Calculated properties

1. Cu3InO6 (space group Cmmm): DFT (r2SCAN) surface energy of the most stable facet and termination 0.87 J/m^2
2. ZrFe2Si2 (space group Pbcm): DFT (r2SCAN) surface energy of the most stable facet and termination 1.81 J/m^2
3. HfTiAl (space group P6_3/mmc): DFT-PBEsol surface energy of the most stable facet and termination 1.94 J/m^2, work function of the most stable termination of the lowest-energy surface 4.39 eV
4. LaZnSbO (space group P4/nmm): DFT (r2SCAN) surface energy of the most stable facet and termination 0.54 J/m^2
5. YMnSi (space group P4/nmm): r²SCAN+rVV10 surface energy of the most stable facet and termination 1.22 J/m^2, work function of the most stable termination of the lowest-energy surface 2.81 eV
6. Eu3Bi2S4F4 (space group I4/mmm): r²SCAN+rVV10 surface energy of the most stable facet and termination 0.33 J/m^2, work function of the most stable termination of the lowest-energy surface 3.15 eV
7. Sc6SiSe5 (space group C2/m): DFT (r2SCAN) surface energy of the most stable facet and termination 0.63 J/m^2
8. CaLaSn2 (space group Pmmn): DFT (r2SCAN) surface energy of the most stable facet and termination 0.45 J/m^2
9. SrBiVO5 (space group P-1): r²SCAN+rVV10 surface energy of the most stable facet and termination 0.62 J/m^2
10. La2Rh2In (space group P4/mbm): r²SCAN+rVV10 surface energy of the most stable facet and termination 0.74 J/m^2, work function of the most stable termination of the lowest-energy surface 2.90 eV
11. MgZr3N (space group Pm-3m): DFT (r2SCAN) surface energy of the most stable facet and termination 1.31 J/m^2, work function of the most stable termination of the lowest-energy surface 2.90 eV
12. BaNi2Sn2 (space group P4/nmm): DFT (r2SCAN) surface energy of the most stable facet and termination 0.42 J/m^2, work function of the most stable termination of the lowest-energy surface 1.80 eV